First-principles data

* BeMn2S2Se (P3m1), fixed BeZn2S2Se cell: DFT (PBE) mean nearest-neighbour (NN) spacing 2.247 Å, ⟨d_NN⟩ (Mn site, 4-fold coordination) 2.399 Å
* FePd (P63/mmc), +5.4% shear, axes [1-100] and [0001]: DFT (PBEsol) mean nearest-neighbour (NN) spacing 2.586 Å, shortest Pd nearest-neighbour distance 2.580 Å, maximum distance from Pd to its first-shell neighbors 2.717 Å